DFT results

monoclinic KH₃Se₂O₈ [No. 14] by r²SCAN => energy above the convex hull 2 meV/atom, cohesive energy (E_coh) 3.52 eV/atom, mass density 2.85 g/cm3